1. gaseous ZrF(NH2), name: amidofluorozirconium: binary-encounter-Bethe (BEB) theory on G0W0 levels//ωB97X-D3(BJ) (remark: not checked against measurements; a ground state's spin is unsure) total EI cross section (8 eV) 0.477 Å², total EI cross section (10 eV) 1.23 Å², total EI cross section (12 eV) 2.07 Å², total EI cross section (15 eV) 3.25 Å², total EI cross section (20 eV) 5.21 Å², total EI cross section (30 eV) 7.57 Å²
2. reaction Ir(CH2CHCH2)(CH2CCH2)* → Ir(CH2CHCH2)* + CH2CCH2* on Si-terminated IrSi(011) (axes b < a < c) precovered with 15.3 Si per nm², slab area 1.57 × 10⁻¹⁴ cm² per cell: optB88-vdW//rev-vdW-DF2 (remark: the same calculation in rev-vdW-DF2 missed its lab check on clean surfaces' barriers; the surface itself rearranges; an adsorbed state may be short-lived; the saddle has no imaginary mode on a rigid slab; the layer is metastable; the saddle is mainly another motion than the bond's breaking) reverse activation energy relative to the separately adsorbed products 2.55 eV
3. GaN, (Be_i + B_Ga) complex, charge 0, atom: B with 3 N at 1.44 to 1.52 Å and 1 Be at 2.00 Å, part of the defect: r2SCAN ΔSCF (remark: such values missed their lab check, which had only other elements) B 1s XPS chemical shift vs. B on the Ga site (q = 0) -1.11 eV, B 1s BE shift due to initial-state effects, relative to the B-on-Ga defect at q = 0 -0.91 eV, final-state screening term in ΔEB(B 1s) relative to B_Ga(q = 0) -0.20 eV
4. amorphous HfO2 with 6.7 OH/nm² after adsorption of 6.7 HCl/nm², removal of one surface atom as HfCl4(g), periodic surface cell, 1.20 nm² in area: rev-vdW-DF2//r2SCAN+rVV10 (remark: not checked against measurements; a rebuilt layer, which a real surface needn't reach; an upper bound; one patch of a glass that a learned potential made) ΔE_removal at the most favorable site found, with any ligands drawn from the surface 3.45 eV
5. bare (10-10) surface of AlN, ordered monolayer of the amine C18H39N (R-NH2 → RNH2*, R = octadecyl): r2SCAN+rVV10 on rev-vdW-DF2 geometries (remark: this kind of calculation missed its lab check; at one density or more, protons moved, so the layer isn't quite the equation's product) surface coverage that minimizes the energy per molecule (out of 2.59, 3.24 and 4.32) 4.32 molecules/nm²
6. clean (110) surface of GaAs, surface Ga atom (bonded to 3 As, and to N of the adsorbate; 0.4 Å below the adsorbate-free surface's top heavy atom) beside intact adsorbed NH3, at a coverage of 0.74/nm²: HSE06 ΔSCF on r2SCAN+rVV10 geometries (remark: its lab check passed, but had no case like this; its calibration, in a metal, may not carry over) Ga 2p3/2 binding energy (referenced to the vacuum level of the adsorbate-free surface, calibrated to one measured line) 1121.92 eV
7. Ga-Zn-O in the amorphous phase (Ga:Zn at. ratio 1:1), metal with a share of the trapped electrons at interstitial H (charge -1; with two electrons trapped on metals): HSE06 ΔSCF on r2SCAN geometries (remark: not checked against measurements; a learned potential made the glass; without the cell's charged background, about 0.2 eV higher per unit of positive charge; some sites may ionize in a larger cell; most sites include a lasting rearrangement of the glass) ΔEB(Zn 2p) relative to the Zn average in the defect-free film (mean of the 5 sites coordinated to 2 O) 0.24 eV, ΔEB(Zn 2p) relative to the Zn average in the defect-free film (mean of the 22 sites coordinated to 3 O) -0.25 eV
8. N-doped Pca2₁ HfO2 with N substituting on 3.12% of the anion sublattice and compensating O vacancies on 1.56% of O sites, (111) film, 0% biaxial strain, Hf32O61N2 supercell, uniform switching with O crossing the cation planes via Pbcm: HSE06 on r2SCAN+rVV10 geometries calculated band-gap energy (at the transition state) 4.2 eV